HSE06 ΔSCF on r²SCAN geometries run on InGaZnO4 quenched into the amorphous state at 3 K ps⁻¹, O atom (neighbours Zn at 1.90 Å (which has 5 O), Zn at 2.00 Å (4 O), In at 2.13 Å (5 O); 2.42 Å from the defect) at an O vacancy holding one H (charge -1; as H on metal; the missing O was bonded to 2 Ga and 1 Zn; nearest metals Zn at 1.4 Å, Ga at 1.4 Å, Ga at 2.0 Å, Zn at 3.4 Å and Zn at 3.7 Å) (remark: not checked against measurements; a learned potential made the glass; it may ionize in a larger cell; metals trap two of the electrons, and in HSE06 such forms are almost never as stable as charge +1; without the cell's charged background, about 0.2 eV higher per unit of positive charge) finished: O 1s chemical shift in binding energy, referenced to the average of all O sites in the defect-free film = -1.24 eV
r²SCAN ΔSCF run on monoclinic HfO2 [P21/c], Si on Hf's site next to interstitial F, charge -1, atom: O with 1 Si at 1.60 Å and 2 Hf at 2.11 to 2.21 Å, 1.6 Å from the defect (remark: such values missed their lab check) finished: O 1s BE shift referenced to the same crystallographic site in the pristine host = 1.37 eV, O 1s core-level shift with respect to the site-averaged pristine bulk value = 1.13 eV, initial-state contribution to the O 1s core-level shift relative to the same site in the perfect crystal = 0.72 eV, final-state relaxation contribution to the O 1s BE shift from the perfect-lattice value at the same site = 0.65 eV